Calculated properties

Formula  Space group  Case  Functional  Remark  Result
zinc-blende SiGe  F-43m  vanadium at an interstitial site, atomically ordered alloy, net magnetization 3 μB/cell (q = +2), 4 μB/cell (q = +1)  HISS  such values missed their lab check  E<sub>em</sub> for electron capture at q = +2 (vertical, if radiative) 0.76 eV; optical ionization energy (vertical) for electron detrapping from charge +1 0.80 eV; vertical emission energy for radiative hole capture at charge state +1 0.55 eV; vertical hole photoionization energy of the defect in charge state +2 0.59 eV
gas-phase ion-pair formation e⁻ + MoCp(OH) → Mo(OH)⁺ + Cp⁻ + e⁻  -  -  r2SCAN-D4//ωB97X-D3(BJ)  not checked against measurements  thermochemical threshold at 0 K 9.85 eV
α-cristobalite SiO2(101) with 4.9 single silanols per nm²  -  reaction O-WF5* + Si2H6 → O-WHF4* + SiH2(SiH3)F (ligand swap with a co-reactant; following O-H* + WF6 → O-WF5* + HF; the grafted W is bonded to one O of the surface), 1.63 nm² cell  RPBE//r2SCAN+rVV10  not checked against measurements  reactant adsorption energy (negative if bound) 0.33 eV; reaction energy from separated reactants to separated products 0.86 eV; E<sub>rxn</sub> at the most stable site found (separated products vs. separated reactants) 1.00 eV; pre-desorption reaction energy, from separated reactants to adsorbed products 1.00 eV; ΔE<sub>des</sub> of the gaseous product -0.14 eV
cleavage of the InI<sub>2</sub>–I bond in gas-phase InI<sub>3</sub>  -  -  PBE0-D3(BJ)//ωB97X-D3(BJ)  not checked against measurements  bond cleavage energy at 0 K 2.54 eV
Pt(111) (clean surface)  -  tetrakis(dimethylamido)hafnium adsorbed on a full inhibitor layer of butanethiol (bound by BuSH → C4H9S* + ½ H2; 5.4 per nm²), slab cell with a surface area of 1.67 nm²  r2SCAN+rVV10  -  shortest H···H distance between the molecule and an inhibitor 2.32 Å; vertical position of the precursor's Hf atom relative to the topmost non-hydrogen atom of the unperturbed layer, positive above 3.3 Å; net Bader charge on the adsorbed molecule 0.01 e
orthorhombic LaRh  Cmcm  lattice constants a < c < b  r²SCAN  -  a 3.972 Å; b lattice parameter 11.518 Å; unit-cell edge length c 4.130 Å
otherwise Cl-covered Si(001)-2×1  -  reaction Ga(C2H5)3(g) → Ga(C2H5)2* + C2H5* (dissociative adsorption) at the two atoms of one dimer (bare Si and bare Si), 2.36 nm² cell  HSE06-D3(BJ)//r2SCAN+rVV10  not checked against measurements  overall reaction energy, from the separated reactants to the product -3.12 eV
one N atom replacing one O atom in amorphous In-Ga-Zn oxide (In:Ga:Zn atomic ratio 1:2:1)  -  O site originally coordinated by Ga (1.86 Å) and two In (2.06, 2.16 Å), E<sub>F</sub> at the CBM, referenced to ½N<sub>2</sub> and ½O<sub>2</sub>  DD-PBE0  a learned potential made the glass; not checked against measurements, and a related check on crystals missed; one site in one model; may include the glass's own relaxation  formation energy at charge +1 6.23 eV; formation energy at charge -1 3.53 eV
the reaction Mo(PhEt)2* + O* → Mo(cyclo[C(CHCH3)CHCHCHCHCH])(PhEt)* + OH* on Mo(321)  -  PhEt: ethylbenzene  harmonic transition-state theory on RPBE//rev-vdW-DF2  the barrier may be too low, as DFT didn't follow the whole path  200 °C forward rate constant per site at unit coverages, log10(k/s⁻¹) -4.7; 300 °C forward rate constant per site at unit coverages, log10(k/s⁻¹) -1.7; 400 °C forward rate constant per site at unit coverages, log10(k/s⁻¹) 0.5
bare Cu(111)  -  RuO4 adsorbed on a full inhibitor layer of butanoic acid (bound by nPrCOOH → C4H7O2* + ½ H2; 6.1 per nm²), less one molecule per cell,, 1.48 nm² cell  transition-state theory on r2SCAN+rVV10  not checked against measurements; it binds more strongly between the inhibitors; the adsorbed precursor is ionized, so this holds only at about one per cell; with estimated vibrations  k<sub>B</sub> T² d ln k<sub>des</sub>/dT for molecular desorption at 250 °C 0.89 eV; log10 of the prefactor of molecular desorption in s⁻¹ at 250 °C 15.4; log10(k<sub>des</sub>/s⁻¹) for molecular desorption at 150 °C 4.7; log10(k<sub>des</sub>/s⁻¹) for molecular desorption at 250 °C 6.8; log10(k<sub>des</sub>/s⁻¹) for molecular desorption at 350 °C 8.2
amorphous In-Zn mixed oxide with a molar In-to-Zn ratio of 1:2  -  O atom (of a hydroxyl; neighbours Zn at 1.90 Å (which has 4 O), Zn at 2.05 Å (4 O); H at 1.007 Å; 1.01 Å from the defect) at interstitial H (charge -1; as a hydroxyl; nearest metals Zn at 2.3 Å, Zn at 2.4 Å, Zn at 2.5 Å, In at 2.8 Å and Zn at 3.0 Å)  r²SCAN  not checked against measurements; a learned potential made the glass; metals trap two of the electrons, and in HSE06 such forms are almost never as stable as charge +1; without the cell's charged background, about 0.2 eV higher per unit of positive charge; with the core hole its sign may differ  initial-state ΔBE(O 1s) vs. the O mean in the defect-free film 0.18 eV; initial-state O 1s core-level binding energy shift relative to the same atom in the defect-free structure -0.03 eV
amorphous InGaZnO<sub>4</sub> with a low mass density of 4.75 g cm⁻³  -  O atom (bonded to 3 In at 2.06 to 2.12 Å), quenched structure 1, no defects  LAK on r2SCAN geometries  such values missed their lab check; a learned potential made the glass  NQCC C_Q for ¹⁷O 3.57 MHz
amorphous In-Ga-Zn oxide (In:Ga:Zn = 1:3:6)  -  Ga atom (bonded to 4 O; 2.42 Å from the defect) at interstitial H (charge -1; as a hydroxyl; nearest metals Ga at 2.4 Å, Zn at 2.6 Å, In at 2.7 Å, In at 2.7 Å and Zn at 3.0 Å)  LAK on r2SCAN geometries  such values missed their lab check; a learned potential made the glass; metals trap two of the electrons, and in HSE06 such forms are almost never as stable as charge +1  ⁷¹Ga quadrupole coupling constant (C_Q) 19.9 MHz
amorphous SiO<sub>2</sub> with one OH group per six Si atoms (Si<sub>36</sub>O<sub>75</sub>H<sub>6</sub> model)  -  one triplet O2 molecule, in the limiting constriction of one cell, whose centre lies 0.63 Å from the nearest atom of the undistorted network, shortest contact 1.97 Å for O···H  PBE0-D3(BJ) on r2SCAN+rVV10 geometries  not checked against measurements; the glass is a bond-switching model; the search can miss sites where the gas takes an electron or reacts  percolation barrier for permeation through the glass, measured from the free gas 0.84 eV; bottleneck energy of the easiest diffusion path through the glass, relative to the most stable site 1.04 eV
gaseous ReI2  -  name: rhenium diiodide  CCSD(T)//ωB97X-D3(BJ)  not checked against measurements  vertical IP 8.41 eV; adiabatic IE 8.42 eV; adiabatic electron affinity EA_ad 2.36 eV
polar orthorhombic (Pca21) HfO2 with Zr on 50% of the cation sites, with the dopants filling adjacent cation planes in turn, normal to the polar phase's a axis  -  stress-free, Hf16Zr16O64 cell  LDA  not checked against measurements  VRH bulk modulus 232 GPa; VRH shear modulus 116 GPa
antipolar orthorhombic (Pbca) HfO<sub>2</sub> doped with 3.12 cat.% Mg, charge-compensated by oxygen vacancies on 1.56% of the O sites  -  relaxed lattice parameters and positions (zero stress), one Hf<sub>31</sub>MgO<sub>63</sub> SQS, no configurational averaging  r2SCAN+rVV10  -  effective coordination number of Mg 5.9; average bond length of Mg 2.127 Å; effective coordination number of Hf 6.8; average bond length of Hf 2.130 Å; effective coordination number of O 3.4; average bond length of O 2.128 Å
pristine RuAl(110)  -  I atom (bonded to Hf, and to 2 Ru of the surface; one of 2 alike) of intact adsorbed HfI4, coverage 1.00 × 10¹⁴ cm⁻²  r2SCAN ΔSCF on r2SCAN+rVV10 geometries  its lab check passed, but had no case like this; partly dissociated, with a bond stretched by over 18%  I 3d5/2 core-electron binding energy (CEBE) from E<sub>F</sub> on a scale anchored to one measured line 619.86 eV
Zr<sub>2</sub>Al<sub>2</sub>O<sub>7</sub> (amorphous)  -  one H2O molecule  PBE0-D3(BJ) on r2SCAN+rVV10 geometries  not checked against measurements; a learned potential made the glass; for the intact gas, which may also react with the glass  solution energy at the most stable site (relative to the free gas, negative if bound, median of 5 cells) -0.63 eV
silicon dangling bond back-bonded to three carbon atoms near the interface of Al<sub>2</sub>O<sub>3</sub> with the (0001) face of 4H-SiC  -  0.9 Å into the 4H-SiC from interface 1, the Si face, (0001), of 4H-SiC against Al2O3, total charge +1, reaction: Si-H + H on an anion → bare Si + H2  HISS  one path at one site in one model; the end was held apart, and is no minimum; the H2 is bound to the site; the same calculation in HSE06 missed its lab check  energy of the final state relative to the neutral dangling bond alone, H2 in the gas and a hole at the valence edge of 4H-SiC -1.83 eV
the gas-phase ion-pair formation e⁻ + Mg(OH)(OiPr) → Mg(OiPr)⁺ (rearranged) + OH⁻ + e⁻  -  -  CCSD(T)//ωB97X-D3(BJ)  not checked against measurements  thermochemical threshold at 0 K 10.04 eV
(100) slab in vacuum with 8 cation layers cleaved from bulk rock-salt MgO (space group Fm-3m)  -  2×2 lateral supercell (A = 35 Å²), top and bottom surfaces each carrying 2 HCl  r2SCAN+rVV10  not checked against measurements; sensitive to the arrangement of H  average cation Bader charge in cation layer 7 (counted from the surface with the higher vacuum level) 1.67 e; average cation Bader charge in cation layer 8 (counted from the surface with the higher vacuum level) 1.68 e
amorphous HfO<sub>2</sub> surface with an OH density of 6.7 nm⁻²  -  H2 adsorbed on a full inhibitor layer of butanethiol (bound by BuSH + OH* → C4H9S* + H2O; 3.3 per nm²), 1.19 nm² supercell, gas pressure 10 Pa  transition-state theory on optB88-vdW//r2SCAN+rVV10  r2SCAN+rVV10 missed its lab check on layers' densities and losses; one patch of a glass that a learned potential made  common logarithm of the fraction of sites occupied by the intact molecule at equilibrium at 250 °C, disregarding reactions -8.0
rock salt Al0.67Sc0.33N with Gd on 12.5% of the cation sites  -  stress-free, one quasi-random Al26Sc16Gd6N48 cell  LDA  the same calculation in r2SCAN+rVV10 missed its lab check  energy difference from the wurtzite phase, E − E<sub>wurtzite</sub> 81.2 meV per formula unit
wurtzite BeO  P63mc  P on Be's site, charge +3, no free-carrier scattering, 1e20 defects/cm³, averaged over directions  PBEsol (partly with r2SCAN force constants) + T-matrix and Boltzmann transport  the same calculation in r2SCAN missed its lab check on dopants that give free carriers; the defect's scattering is probably a little low; from a small supercell, whose images affect the defect strongly; the force constants are rough  lattice thermal conductivity at 300 K with a boundary scattering length of 20 nm 37.1 W/(m K); lattice thermal conductivity at 300 K with a boundary scattering length of 100 nm 70.3 W/(m K); lattice thermal conductivity at 300 K with a boundary scattering length of 1000 nm 111 W/(m K)
rearranged configuration of a-Si<sub>3</sub>N<sub>4</sub> with surface NH<sub>2</sub> and NH after F-for-NH<sub>2</sub> substitution at 3.4 nm⁻²  -  removal of one surface atom as SiF4(g), A = 1.16 nm² per surface cell  RPBE//r2SCAN+rVV10  not checked against measurements; an upper bound; one patch of a glass that a learned potential made  energy cost of removal at the easiest site found, with any ligands abstracted from the surface 9.15 eV
bare, step-free I4/mmm Pt<sub>2</sub>Si(101) surface with Pt as the terminating layer  -  terminated with the top layer 0.82 Å above the next ((Si)) layer, (1×1) surface cell  LAK + Boltzmann transport  the same calculation in r2SCAN missed its lab check on pure metals  1 − p, with p the Fuchs specularity parameter (0 for specular reflection) 0.727; resistivity increase due to surface scattering times film thickness, per surface, for thick films, averaged over the direction of current flow 18.84 μΩ cm nm; thickness-normalized surface resistivity contribution, Δρ·t per surface, thick film, [010] current direction 16.95 μΩ cm nm; thickness-normalized surface resistivity contribution, Δρ·t per surface, thick film, [10-1] current direction 20.77 μΩ cm nm; unrelaxed 1 − p, with p the Fuchs specularity parameter (0 for specular reflection) 0.684; surface-scattering contribution to the resistivity–thickness product per surface, thick-film limit, for fully diffuse scattering (p = 0) 25.92 μΩ cm nm
180° wall with an (010) wall plane in the polar o-phase (Pca2_1) of ZrO<sub>2</sub>  -  same tetragonal pattern in both domains, no polar-layer offset, -1.5% strain along a and 0% along b, both perpendicular to the polarization  HSE06 on r2SCAN+rVV10 geometries  not checked against measurements  domain wall energy density 270 mJ/m²; E<sub>m</sub> of the whole wall for one step, with O retained in its cation tetrahedron 38.4 mJ/m²
the aqueous cleavage of the Si-Br bond of Si(SiH3)3-Br (a cluster model of silicon after a halogen's etch) by HF2⁻  -  3 further explicit waters, etchant at 1 mol/L, associative path  ωB97M-V/SMD//B3LYP-D4  this method missed its lab check; the change with temperature is unreliable; rough, as its top isn't a saddle  Gibbs free energy barrier at 80 °C (largest rise from the reactants or any preceding minimum) 48.0 kJ/mol; log₁₀(k<sub>TST</sub>/s⁻¹) per bond (80 °C, [etchant] = 1 M) 5.8
cleavage of the Mo(CO)–Br bond in gas-phase MoBr(CO)  -  -  CCSD(T)//ωB97X-D3(BJ)  not checked against measurements  bond cleavage energy at 0 K 4.23 eV
formation of Ni(s) and 4 PF<sub>3</sub>(g) from Ni(PF<sub>3</sub>)<sub>4</sub>(g)  -  -  ωB97M(2) with measured sublimation enthalpies  the same calculation in ωB97M-V missed its lab check  change in enthalpy on reaction, ΔH, at 298 K 3.74 eV
zinc-blende GaAs  F-43m  interstitial As, charge 0, spin 1/2, about Cs symmetry, nucleus: As with 3 Ga at 2.35 to 2.73 Å and 1 As at 2.38 Å, part of the defect and with the most spin  DD-PBE0 on HSE06 geometries  -  ⁷⁵As nuclear quadrupole coupling constant -147 MHz; ∫(ρ↑ − ρ↓) dV over the atom's Voronoi cell 0.370 electrons